Calculated properties

Crystal & System & Functional & Remark & Quadrupole coupling C_Q of ⁶⁷Zn [MHz] \\
\hline
low-density a-InGaZnO4 model with ρ = 5.53 g·cm⁻³ & Zn atom (bonded to 5 O; 3.93 Å from the defect) at interstitial H (charge +1; as a hydroxyl; nearest metals Zn at 2.3 Å, Ga at 2.5 Å, In at 2.6 Å, Zn at 2.8 Å and In at 2.9 Å) & LAK on r2SCAN geometries & such values missed their lab check; a learned potential made the glass & 21.9 \\